Simulation summary

Crystal  Symmetry  Functional  Result
Sc₂NiZn intermetallic  P4/mmm  r²SCAN  abs(CQ) for Ni 3.84 MHz; frequency of the uppermost Ni NQR line 1.92 MHz; electric field gradient Vzz at Zn -1.01 ×10²¹ V/m²; asymmetry parameter η of the Zn EFG tensor 0.00; abs(CQ) for Zn 2.98 MHz; frequency of the uppermost Zn NQR line 0.894 MHz
CaCuAuP  P4/nmm  r²SCAN  worst-axis resistivity scaling figure of merit ρ0 × λ 116 ×10⁻¹⁶ Ω m²
Ca₂Rh₄Ga₃Ge (calcium rhodium gallium germanide)  P-4m2  r²SCAN  hyperbolic bandwidth 0.00 eV; average interband contribution to Im(ε) in the 800–2500 nm range 40
antiperovskite Fe₃SnC  -  r²SCAN  V/N 12.1 Å3/atom
Sc3Ir2CuAl3  P-62m  r²SCAN  real part ε1 of the complex permittivity for 633 nm light -5.2; imaginary permittivity ε″ at 633 nm 24
Nb₅RuPt₄ intermetallic  P4/mmm  r²SCAN  bulk modulus K 245 GPa
La₃SbTe₂  Immm  r²SCAN+rVV10  barycentre of the filled part of the Sb 5p band referenced to the Fermi energy -2.54 eV; Te 5s electron count per atom (filled states) 1.6; barycentre of the filled part of the Te 5s band referenced to the Fermi energy -12.18 eV; Te 5p electron count per atom (filled states) 4.4; barycentre of the filled part of the Te 5p band referenced to the Fermi energy -3.94 eV
La₄AuO₄I₃  Amm2  HSE06  computed smallest valence-to-conduction band separation at the same k-point 3.39 eV; bandgap calculated with spin–orbit coupling (SOC) 3.04 eV; computed lowest direct energy gap with spin–orbit effects 3.30 eV